Relaxed structures from a DFT study of these cases:
- Nb in place of one Ta atom 0.8 Å below the Si-terminated TaSi2(10-12) surface
- Nb in place of one Ta atom 1.2 Å below the Si-terminated TaSi2(10-12) surface
- Nb in place of one Ta atom 3.3 Å below the Si-terminated TaSi2(10-12) surface
- Nb in place of one Ta atom 4.2 Å below the Si-terminated TaSi2(10-12) surface

They can include metastable forms, forms that only their symmetry keeps from distorting, and reference structures, such as a clean host or a free molecule. Many lattices were held, and may come from another functional. Learned potentials proposed many of the starting structures, and made any amorphous part.

A slab (1 Nb, 52 Si and 23 Ta atoms), relaxed in rev-vdW-DF2 with the first 24 atoms held:
76
Lattice="9.6002 0 0 0 10.607 0 0 0 23.9" pbc="T T F"
Si 1.147 6.573 5.538
Si 5.947 6.573 5.538
Si 3.547 10.157 5.5
Si 8.347 10.157 5.5
Si 2.4 2.47 5.988
Si 7.2 2.47 5.988
Si 3.654 5.536 6.361
Si 8.454 5.536 6.361
Ta 1.2 9.047 6.38
Ta 6 9.047 6.38
Ta 0 1.433 6.81
Ta 4.8 1.433 6.81
Ta 1.2 4.425 7.24
Ta 6 4.425 7.24
Si 3.654 7.937 7.259
Si 8.454 7.937 7.259
Si 2.4 0.395 7.632
Si 7.2 0.395 7.632
Si 3.547 3.315 8.12
Si 8.347 3.315 8.12
Si 1.147 6.899 8.082
Si 5.947 6.899 8.082
Si 0 9.819 8.569
Si 4.8 9.819 8.569
Si 1.251 2.263 8.933
Si 6.051 2.264 8.933
Ta 3.59 5.785 8.977
Ta 8.389 5.785 8.978
Ta 2.388 8.77 9.41
Ta 7.188 8.77 9.41
Ta 3.592 1.16 9.83
Ta 8.393 1.161 9.83
Si 1.245 4.669 9.828
Si 6.045 4.669 9.829
Si 9.588 7.75 10.215
Si 4.789 7.75 10.216
Si 1.131 0.052 10.723
Si 5.931 0.053 10.723
Si 3.549 3.649 10.697
Si 8.35 3.65 10.699
Si 2.383 6.568 11.155
Si 7.181 6.567 11.158
Ta 1.203 2.538 11.554
Ta 6.006 2.539 11.554
Si 3.645 9.635 11.552
Si 8.444 9.636 11.552
Ta 0.004 5.567 11.968
Ta 4.803 5.562 11.972
Si 3.663 1.432 12.431
Si 8.464 1.434 12.433
Ta 1.172 8.515 12.407
Ta 5.972 8.517 12.408
Si 2.376 4.514 12.791
Si 7.184 4.517 12.802
Si 3.521 7.409 13.278
Si 8.319 7.405 13.283
Si 1.162 0.351 13.359
Si 5.962 0.351 13.358
Si 4.792 3.277 13.796
Si 9.591 3.284 13.807
Ta 3.563 9.87 14.126
Ta 8.364 9.872 14.124
Si 1.178 6.428 14.311
Si 5.981 6.425 14.309
Ta 2.393 2.303 14.49
Ta 7.189 2.297 14.495
Ta 3.598 5.251 14.921
Nb 8.398 5.255 14.938
Si 1.198 8.897 15.049
Si 5.996 8.894 15.05
Si 0.048 1.281 15.343
Si 4.847 1.273 15.344
Si 1.182 4.347 15.705
Si 5.958 4.334 15.705
Si 3.866 7.682 15.682
Si 8.684 7.689 15.683

A slab (1 Nb, 52 Si and 23 Ta atoms), relaxed in rev-vdW-DF2 with the first 24 atoms held:
76
Lattice="9.6002 0 0 0 10.607 0 0 0 23.9" pbc="T T F"
Si 1.147 6.573 5.538
Si 5.947 6.573 5.538
Si 3.547 10.157 5.5
Si 8.347 10.157 5.5
Si 2.4 2.47 5.988
Si 7.2 2.47 5.988
Si 3.654 5.536 6.361
Si 8.454 5.536 6.361
Ta 1.2 9.047 6.38
Ta 6 9.047 6.38
Ta 0 1.433 6.81
Ta 4.8 1.433 6.81
Ta 1.2 4.425 7.24
Ta 6 4.425 7.24
Si 3.654 7.937 7.259
Si 8.454 7.937 7.259
Si 2.4 0.395 7.632
Si 7.2 0.395 7.632
Si 3.547 3.315 8.12
Si 8.347 3.315 8.12
Si 1.147 6.899 8.082
Si 5.947 6.899 8.082
Si 0 9.819 8.569
Si 4.8 9.819 8.569
Si 1.251 2.264 8.932
Si 6.05 2.264 8.932
Ta 3.588 5.785 8.978
Ta 8.389 5.785 8.977
Ta 2.388 8.77 9.41
Ta 7.188 8.769 9.41
Ta 3.593 1.161 9.83
Ta 8.392 1.16 9.832
Si 1.243 4.67 9.828
Si 6.043 4.669 9.828
Si 4.788 7.749 10.216
Si 9.588 7.749 10.217
Si 1.13 0.053 10.721
Si 5.932 0.052 10.723
Si 3.549 3.649 10.698
Si 8.35 3.648 10.7
Si 2.382 6.568 11.154
Si 7.182 6.567 11.156
Ta 6.001 2.538 11.548
Ta 1.202 2.539 11.553
Si 3.646 9.636 11.55
Si 8.445 9.636 11.552
Ta 0.003 5.562 11.973
Ta 4.804 5.563 11.972
Si 3.666 1.432 12.434
Si 8.456 1.435 12.441
Ta 1.173 8.515 12.407
Ta 5.972 8.515 12.408
Si 2.379 4.513 12.792
Si 7.18 4.506 12.797
Si 1.167 0.354 13.346
Si 3.519 7.408 13.278
Si 8.319 7.408 13.281
Si 5.969 0.356 13.358
Si 4.801 3.278 13.805
Si 9.594 3.278 13.807
Ta 3.564 9.87 14.123
Ta 8.37 9.867 14.126
Si 1.182 6.429 14.307
Si 5.983 6.435 14.306
Ta 2.394 2.305 14.491
Nb 7.192 2.297 14.51
Ta 3.599 5.256 14.921
Ta 8.401 5.259 14.924
Si 1.2 8.908 15.052
Si 6.002 8.911 15.053
Si 0.069 1.255 15.339
Si 4.834 1.27 15.337
Si 1.174 4.351 15.708
Si 5.972 4.363 15.704
Si 3.888 7.685 15.678
Si 8.693 7.683 15.682

A slab (1 Nb, 52 Si and 23 Ta atoms), relaxed in rev-vdW-DF2 with the first 24 atoms held:
76
Lattice="9.6002 0 0 0 10.607 0 0 0 23.9" pbc="T T F"
Si 1.147 6.573 5.538
Si 5.947 6.573 5.538
Si 3.547 10.157 5.5
Si 8.347 10.157 5.5
Si 2.4 2.47 5.988
Si 7.2 2.47 5.988
Si 3.654 5.536 6.361
Si 8.454 5.536 6.361
Ta 1.2 9.047 6.38
Ta 6 9.047 6.38
Ta 0 1.433 6.81
Ta 4.8 1.433 6.81
Ta 1.2 4.425 7.24
Ta 6 4.425 7.24
Si 3.654 7.937 7.259
Si 8.454 7.937 7.259
Si 2.4 0.395 7.632
Si 7.2 0.395 7.632
Si 3.547 3.315 8.12
Si 8.347 3.315 8.12
Si 1.147 6.899 8.082
Si 5.947 6.899 8.082
Si 0 9.819 8.569
Si 4.8 9.819 8.569
Si 1.25 2.263 8.932
Si 6.051 2.264 8.932
Ta 3.589 5.785 8.977
Ta 8.389 5.785 8.977
Ta 2.389 8.769 9.411
Ta 7.189 8.77 9.406
Ta 3.591 1.161 9.83
Ta 8.393 1.161 9.83
Si 1.243 4.669 9.828
Si 6.044 4.669 9.828
Si 4.792 7.749 10.219
Si 9.587 7.749 10.218
Si 1.13 0.051 10.723
Si 5.931 0.051 10.723
Si 3.549 3.647 10.696
Si 8.351 3.649 10.697
Si 2.382 6.569 11.154
Si 7.178 6.571 11.155
Ta 1.204 2.537 11.552
Ta 6.005 2.537 11.552
Si 3.646 9.635 11.554
Si 8.442 9.634 11.555
Ta 0.001 5.564 11.973
Ta 4.8 5.555 11.973
Si 3.664 1.432 12.432
Si 8.462 1.432 12.433
Ta 1.173 8.516 12.408
Nb 5.972 8.518 12.406
Si 2.378 4.512 12.79
Si 7.181 4.514 12.79
Si 3.52 7.409 13.278
Si 8.317 7.41 13.282
Si 5.966 0.349 13.357
Si 1.164 0.353 13.356
Si 4.797 3.277 13.801
Si 9.596 3.275 13.803
Ta 3.562 9.873 14.13
Ta 8.37 9.871 14.133
Si 1.183 6.427 14.307
Si 5.982 6.427 14.304
Ta 2.393 2.304 14.493
Ta 7.193 2.305 14.494
Ta 8.4 5.25 14.923
Ta 3.599 5.252 14.921
Si 1.198 8.901 15.053
Si 5.998 8.913 15.051
Si 0.054 1.267 15.345
Si 4.855 1.267 15.342
Si 1.173 4.348 15.707
Si 5.973 4.35 15.707
Si 3.891 7.68 15.679
Si 8.69 7.678 15.683

A slab (1 Nb, 52 Si and 23 Ta atoms), relaxed in rev-vdW-DF2 with the first 24 atoms held:
76
Lattice="9.6002 0 0 0 10.607 0 0 0 23.9" pbc="T T F"
Si 1.147 6.573 5.538
Si 5.947 6.573 5.538
Si 3.547 10.157 5.5
Si 8.347 10.157 5.5
Si 2.4 2.47 5.988
Si 7.2 2.47 5.988
Si 3.654 5.536 6.361
Si 8.454 5.536 6.361
Ta 1.2 9.047 6.38
Ta 6 9.047 6.38
Ta 0 1.433 6.81
Ta 4.8 1.433 6.81
Ta 1.2 4.425 7.24
Ta 6 4.425 7.24
Si 3.654 7.937 7.259
Si 8.454 7.937 7.259
Si 2.4 0.395 7.632
Si 7.2 0.395 7.632
Si 3.547 3.315 8.12
Si 8.347 3.315 8.12
Si 1.147 6.899 8.082
Si 5.947 6.899 8.082
Si 0 9.819 8.569
Si 4.8 9.819 8.569
Si 1.251 2.264 8.932
Si 6.051 2.262 8.935
Ta 3.588 5.786 8.976
Ta 8.389 5.786 8.977
Ta 2.389 8.77 9.411
Ta 7.188 8.769 9.411
Ta 3.59 1.159 9.83
Ta 8.395 1.16 9.828
Si 1.243 4.669 9.829
Si 6.043 4.67 9.828
Si 4.788 7.75 10.217
Si 9.588 7.75 10.217
Si 1.13 0.051 10.724
Si 5.93 0.055 10.723
Si 3.552 3.648 10.698
Si 8.349 3.648 10.697
Si 2.381 6.568 11.155
Si 7.182 6.568 11.155
Ta 1.203 2.538 11.552
Nb 6.003 2.538 11.551
Si 3.646 9.636 11.554
Si 8.443 9.637 11.553
Ta 0.002 5.562 11.974
Ta 4.802 5.567 11.975
Si 3.662 1.433 12.433
Si 8.459 1.435 12.434
Ta 1.171 8.515 12.409
Ta 5.972 8.515 12.409
Si 2.38 4.512 12.791
Si 7.176 4.509 12.792
Si 3.517 7.409 13.282
Si 8.317 7.408 13.281
Si 1.164 0.353 13.356
Si 5.965 0.354 13.357
Si 4.799 3.278 13.801
Si 9.596 3.277 13.802
Ta 3.564 9.87 14.129
Ta 8.367 9.869 14.128
Si 1.181 6.427 14.31
Si 5.981 6.428 14.311
Ta 2.393 2.304 14.494
Ta 7.196 2.302 14.505
Ta 3.598 5.252 14.924
Ta 8.398 5.251 14.923
Si 1.197 8.902 15.054
Si 5.997 8.904 15.053
Si 0.053 1.27 15.345
Si 4.851 1.272 15.344
Si 1.171 4.347 15.709
Si 5.97 4.345 15.71
Si 3.877 7.68 15.683
Si 8.68 7.68 15.682
